- TiAgZn4 in P6/mmm: r2SCAN number of electrons in occupied 3d states per Ti atom 3.4, occupied Ti 3d band center relative to the Fermi level -1.47 eV, number of electrons in occupied 4d states per Ag atom 9.8, occupied Ag 4d band center relative to the Fermi level -5.15 eV, number of electrons in occupied 3d states per Zn atom 10, occupied Zn 3d band center relative to the Fermi level -7.62 eV
- tetragonal Cu2FeO4 in No. 141: r²SCAN+U μ_Cu -0.29 μB, μ_Fe 3.72 μB, μ_O 0.09 μB